TiNbO4 (I-4m2), +3.6% biaxial strain in the (001) plane
functional: GGA-PBEsol
electronic DOS in a window of about ±0.2 eV centered on the Fermi energy: 0.604 states/eV per atom
degree of spin polarisation around EF: 42.35 %
largest single-site spin moment (m_max): 0.278 Bohr magnetons

RuCo2NiSi8 (P2/m), -1% equibiaxial strain in (001)
functional: GGA-PBEsol
electronic DOS in a window of about ±0.4 eV centered on the Fermi energy: 0.337 states/eV per atom
elastic strain energy: 2.262 meV per atom
direction-averaged in-plane stress σip (positive for tension): -2.799 GPa

ZnSiO3 (R32)
functional: WC
enthalpy of formation: -2.19 eV/atom
experimental value: ZnSiO3 (phase not stated): formation enthalpy -1260 kJ/mol (298 K)

ε-InSe (P-6m2), +1.5% equibiaxial strain in (0001)
functional: PBE+D4
average volume per atom: 29.7 Å^3/atom

LiDyPd4 (F-43m), -1.5% biaxial strain in the (001) plane
functional: GGA-PBEsol
ρ_calc: 9.751 g/cm3
average nearest-neighbour interatomic distance: 2.735 Å
shortest Pd–neighbor distance in the first coordination shell: 2.580 Å
maximum first-shell Pd–neighbour separation r_max: 2.634 Å

HfNiSi4 (P2/c)
functional: r²SCAN
theoretical electronic band gap: 0.00 eV

RbNbO3 (Amm2), with the lattice vectors of KNbO3
functional: DFT-LDA
theoretical Eg^dir: 2.193 eV

GaNiO3 (R-3)
functional: GGA-PBEsol
remark: not the ground state
electronic DOS in a window of about ±0.2 eV centered on the Fermi energy: 0.720 states/eV per atom
largest single-site spin moment (m_max): 0.704 Bohr magnetons

In2AlP2Sb (I-4m2), +1.5% equibiaxial strain in (001)
functional: GW (G0W0@PBE)
theoretical Eg^dir: 0.752 eV

monoclinic NbTe2 (C2/m), at 3 GPa
functional: PBE+D3(BJ)
theoretical electronic band gap: 0.00 eV
experimental value: NbTe2 (C2/m) at ambient pressure: band gap 0 eV (a metal, no gap)

Sn3Si3N8 (Pm), +1.2% biaxial strain in the (010) plane
functional: r²SCAN
a: 8.299 Å
unit-cell parameter b: 3.127 Å
c-axis length: 8.318 Å
ρ_calc: 4.854 g/cm3
average nearest-neighbour interatomic distance: 1.821 Å
shortest N–neighbor distance in the first coordination shell: 1.723 Å

GaAl7As4Sb4 (Cm), -1.5% equibiaxial strain in (100)
functional: MS2
electron band mass: 0.20 m₀